Computed values

According to optB88-vdW//rev-vdW-DF2, the reaction Ru(PhEt)(chd)* → Ru(PhEt)* + chd* on Ru(0001) precovered with 5.0 H per nm² (1.59 nm² cell, PhEt: ethylbenzene, chd: 1,3-cyclohexadiene) (remark: the same calculation in rev-vdW-DF2 missed its lab check on clean surfaces' barriers; the search may have missed a lower arrangement of the layer; no saddle, and the path may rise further) has a top of the proposed energy profile, referenced to the adsorbed reactant of 2.99 eV and an E$_{max}$ of the proposed path vs. gas-phase reactant of 1.19 eV.
At the optB88-vdW//rev-vdW-DF2 level, the bond scission of adsorbed CH$_{3}$CHCH that gives CH$_{3}$CCH* and H* on molybdenum (110) (remark: the same calculation in rev-vdW-DF2 missed its lab check; no saddle, as the path falls straight to the products; the top lies below the separated reactants or products) shows a top of the proposed energy profile, referenced to the adsorbed reactant of -0.01 eV.